compound  system  functional  remark  result
Ga dangling bond (backed by three N) with added OH near the interface of SiO2 on the polar faces of GaN  0.7 Å into the GaN from interface 1, the Ga face, (0001), of GaN against SiO2  DFT-r2SCAN  one site in one model; a metastable level in HSE06; a lower structure may be missing; the defect moves or rebonds away from this site; the same calculation in HSE06 missed its lab check  (+2/+1) charge transition level above the VBM of GaN 1.88 eV
N vacancy near the interface of Si3N4 on the polar faces of GaN  1.2 Å into the amorphous Si3N4 from interface 1, the Ga face, (0001), of GaN against Si3N4, at a site bonded to 1 Ga + 2 Si  DFT-r2SCAN  one site in one model; the glass itself may hold the carrier; the same calculation in HSE06 missed its lab check  (+1/0) charge transition level above the VBM of GaN 2.13 eV; (0/-1) charge transition level above the VBM of GaN 2.31 eV
missing N atom near the interface of an Al2O3 film on GaN(0001)  6.2 Å into the GaN from interface 2, the N face, (000-1), of GaN against Al2O3, at a site bonded to 4 Ga  TASK  one site in one model; the same calculation in HSE06 missed its lab check  (+1/0) charge transition level above the VBM of GaN 2.57 eV; (0/-1) charge transition level above the VBM of GaN 2.66 eV
N vacancy in the interfacial region of pseudomorphic Al0.25Ga0.75N on GaN(0001)  4.1 Å into the Al0.25Ga0.75N from interface 2, the N face, (000-1), of GaN against Al0.25Ga0.75N, at a site bonded to 1 Al + 3 Ga  DFT-HSE06  one site in one model; this method missed its lab check  (+3/+1) charge transition level above the VBM of GaN 0.42 eV; CTL (+3/+1) depth below the GaN CBM 2.79 eV; (+3/+1) charge transition level above the VBM of Al0.25Ga0.75N 0.67 eV; CTL (+3/+1) depth below the Al0.25Ga0.75N CBM 3.05 eV; (+1/0) charge transition level above the VBM of GaN 3.09 eV; CTL (+1/0) depth below the GaN CBM 0.12 eV